DFT results

- (Zn, Zr)-codoped w-AlN with Zn on 16.7% and Zr on 16.7% of cation sites, (0001) layer biaxially strained by -2%, one quasi-random Al32Zn8Zr8N48 structure, one polar domain: r2SCAN (remark: not checked against measurements) stress-form piezoelectric constant (e33) 1.53 C/m², stress-form piezoelectric constant (e31) -0.75 C/m², stress-form piezoelectric constant (e15) -0.47 C/m², effective e31 of a clamped film -1.36 C/m²
- amorphous In-Ga-Zn oxide (In:Ga:Zn = 2:1:2), O atom (of a hydroxyl; neighbours Ga at 2.04 Å (which has 5 O), Ga at 2.07 Å (5 O), Zn at 2.13 Å (5 O); H at 0.974 Å; 0.97 Å from the defect) at interstitial H (charge +1; as a hydroxyl; nearest metals Ga at 2.3 Å, Zn at 2.4 Å, Ga at 2.5 Å, Ga at 2.9 Å and In at 3.3 Å): HSE06 on r²SCAN geometries (remark: such values missed their lab check; a learned potential made the glass; includes a lasting rearrangement of the glass) C_Q(¹⁷O) -4.94 MHz, quadrupolar asymmetry 0.61